Calculated properties

Formula & Case & Functional & Remark & Result \\
\hline
α-cristobalite SiO2(101) with 4.9 single silanols per nm² & etch step (*CH2)Si(CH3)3 + HF(g) → *CH3 + SiF(CH3)3(g) (HF breaking the last Si-C back bond), 1.63 nm² cell & HSE06-D3(BJ)//r²SCAN+rVV10 & not checked against measurements & initial-state adsorption energy E$_{ad}$ (negative for binding) -0.62 eV; energy of reaction for infinitely separated reactants and products -1.09 eV; E(separated products) − E(separated reactants) at the best site found -1.15 eV; E(adsorbed products) − E(separated reactants) -1.75 eV; desorption energy of the gas-phase product 0.67 eV \\
(0001) face of β-Si$_3$N$_4$ bearing 6.0 NH$_2$ and 6.0 NH per 100 Å² & reaction N-H* + SiMe2Cl2 → N-SiMe2Cl* + HCl (first ligand exchange), cell area 1.50 nm² & rev-vdW-DF2//r²SCAN+rVV10 & not checked against measurements & reactant E$_{ad}$ (negative for exothermic adsorption) -0.42 eV \\
clean adatom-covered Si(111)-(2×2) surface & reaction B(CH3)3(g) → B(CH3)2* + CH3* (dissociative adsorption; B(CH3)2 goes to the Si rest atom and CH3 to the Si adatom) at an adatom and the nearest rest atom (bare Si and bare Si), 1.54 nm² supercell & HSE06-D3(BJ)//r²SCAN+rVV10 & not checked against measurements & pre-reaction adsorption energy, negative when bound -0.74 eV; reaction energy relative to the separated reactants -1.93 eV \\
clean Ge(100)-p(2×2) with buckled dimers & reaction NH3 → NH2* + H* (dissociative adsorption), 1.28 nm² supercell & r²SCAN+rVV10 & not checked against measurements & pre-reaction adsorption energy, negative when bound -1.22 eV; reaction energy relative to the separated reactants -0.84 eV; product energy referenced to the separated reactants, at the energetically preferred site found -1.07 eV \\